Computed values

Si in Fd$\bar{3}$m, no. 227, Cr_i at the interstitial-type Frank partial, Burgers vector 1/3⟨111⟩, line along ⟨110⟩, fault plane (111), core structure: 5/7 ring, with every atom fourfold, one defect per 15.4 Å of line
functional: DFT (r2SCAN)
nearest-neighbour distance of Cr in the bulk, charge state +1: 2.47 Å
Löwdin atomic charge on Cr in the bulk (q = +1): 0.72 e
Hirshfeld μ(Cr), bulk site, charge state +1: 3.52 Bohr magnetons